With HSE, we obtain for MgB2GeN4 in I-42m, No. 121 an average volume per atom of 8.4 Å3/atom. Calculations on GaAuTe2 in R-3m, No. 166 with HSE yield a DOS near E_F (about ±0.2 eV) of 0.426 states/eV per atom and a Fermi-surface average of v_F of 9.066 10⁵ m/s.